hexagonal AlIrMg (P6̄2m) by r2SCAN meta-GGA => energy of formation -0.61 eV per atom